First-principles data

Compound & Symmetry & Method & Remark & Result \\
\hline
Cu3O4 & P-1 & DFT (r2SCAN) & the magnetic order is undecided & maximum atomic magnetic moment μ_max 0.35 μ_B; net magnetization 0.14 T; spin polarization ratio at the Fermi energy (absolute value) 63 % \\
BaScSbS & P4/nmm & r2SCAN+rVV10 & - & density ρ 4.87 g cm⁻³; energy above the convex hull of competing phases 102 meV atom⁻¹; E_coh per atom 4.77 eV/atom; density of states at the Fermi level 0.10 per eV per atom \\